According to r²SCAN, the (010) face of La2B4O9 [P-1] has a surface energy of 0.83 J/m2.
According to r²SCAN, the (102) surface of Cu6Al19S32 [P-42m] (remark: perhaps lowered by a distortion) has a surface energy of 0.63 J/m2.
At the r2SCAN+rVV10 level, the (001) surface of PaOI3 [Cmcm] shows a surface energy of 0.18 J/m2.
According to r²SCAN, the (0001) face of Ta5Au6C4 [P-3m1] has a surface energy of 1.10 J/m2.